Sc$_{3}$InC$_{2}$ [P6$_{3}$/mmc, #194]; r²SCAN; number of 3d electrons per scandium atom in filled states: 1.7; number of 5s electrons per indium atom in filled states: 1.4; DOS-weighted average of E − E$_{F}$ over occupied In 5s states: -4.92 eV; number of 5p electrons per indium atom in filled states: 2.1; number of 2p electrons per carbon atom in filled states: 3.5; DOS-weighted average of E − E$_{F}$ over occupied C 2p states: -1.27 eV